Computed values

1. low-cristobalite SiO$_{2}$(101) carrying 4.9 single silanol (≡Si–OH) sites per nm², etch step (*O)3Si(OH) + H2O(g) → (*O)2Si(OH)2 + *OH (H2O breaking the Si-O back bond, with a neighbouring group of the surface as the proton's relay), supercell cross-section 1.63 nm²: rev-vdW-DF2//r2SCAN+rVV10 (remark: r2SCAN+rVV10 missed its lab check on barriers; a higher saddle may lie on the way; a lower path may exist) E$_{a}$ (from the adsorbed state) 2.29 eV, transition-state energy relative to the separated reactants 1.60 eV, reverse barrier 1.00 eV
2. Al$_{2}$O$_{3}$ glass, reaction Al-O + H2O → Al-OH + H-O of one molecule with one Al-O bond, one representative bond, d(Al–O) = 1.78 Å, forming ∠Al–O–Al = 129° and 136°, attacked Al bound to 5 O, leaving O to 3 Al: r2SCAN on r2SCAN+rVV10 geometries (remark: barely checked against measurements; a learned potential made the glass; other bonds change too; probably about 0.2 eV too low, to judge by coupled cluster on molecules; the search is unsure in glasses with a metal; includes the molecule's move from another atom, where it may react more easily; the attacked bond doesn't fully break; a higher saddle may lie on the way) activation barrier ΔE‡ referenced to the molecule's most stable precursor state at the bond 1.48 eV
3. Si(001)-(2×1) with no spectator adsorbates around the reaction site, reaction CH2CH(CH3)2* → H* + CH2C(CH3)2(g) (β-hydride elimination; the group's β H atom goes to a surface Si atom that is two bonds from its site) at the two atoms of one dimer (Si-CH2CH(CH3)2 and Si-H), periodic surface cell, 2.36 nm²: RPBE//r2SCAN+rVV10 (remark: not checked against measurements; a state with two lone dangling bonds may have a lower, spin-polarized form) activation energy barrier (E$_{a}$) 1.25 eV, reverse barrier from the adsorbed products 0.35 eV, energetic span of the reaction path, desorption included (largest rise from any state to a later one) 1.25 eV
4. otherwise H-covered Si(001)-2×1, with its top three layers of Ge, reaction Cl* + H* → HCl(g) (recombinative desorption) at the two atoms of one dimer (Ge-Cl and Ge-H), periodic surface cell, 2.36 nm²: RPBE//r2SCAN+rVV10 (remark: r2SCAN+rVV10 missed its lab check on barriers) activation energy barrier (E$_{a}$) 1.53 eV, reverse barrier from the adsorbed products 0.12 eV, energetic span of the reaction path, desorption included (largest rise from any state to a later one) 1.53 eV
5. β-Si3N4(0001) with 6.0 NH2 and 6.0 NH per nm², etch step (*N)2(*NH)SiF + H2O(g) → (*N)2SiF(OH)···*NH2 (H2O adding across the Si-N back bond (to *NH); biaxially strained by +2%), 1.56 nm² cell: r2SCAN+rVV10 (remark: this method missed its lab check on barriers) E$_{a}$ (from the adsorbed state) 1.55 eV, transition-state energy relative to the separated reactants 1.10 eV, reverse barrier 0.62 eV
6. OH-terminated amorphous HfO$_{2}$ (6.7 OH nm⁻²), reaction O-H* + Hf(NEtMe)4 → O-Hf(NEtMe)3* + HNEtMe (Hf(NEtMe)4 = tetrakis(ethylmethylamido)hafnium) at a full inhibitor layer of acetylacetone (enol) (bound by Hacac + OH* → C5H7O2* + H2O; 3.3 per nm²), less one molecule per cell,, simulation cell cross-section 1.19 nm²: HSE06-D3(BJ)//r2SCAN+rVV10 (remark: not checked against measurements; crowded by its periodic images; one patch of a glass that a learned potential made) activation barrier relative to the adsorbed state 1.72 eV
7. clean molybdenum (110) surface, reaction CF3COOH → C2OF3* + O* + H* (in which further bonds part too), simulation cell cross-section 1.12 nm²: RPBE//r2SCAN+rVV10 (remark: r2SCAN+rVV10 missed its lab check on barriers) activation barrier relative to the adsorbed state 0.64 eV, transition-state energy relative to the separated reactants -0.20 eV